Computed values

Q: What does learned potential, on a structure that it relaxed and DFT didn't give for SnInRh (110) (F-43m)?
A: The adsorption energy of CO by a learned potential, on a structure that it relaxed and DFT didn't is -1.22 eV.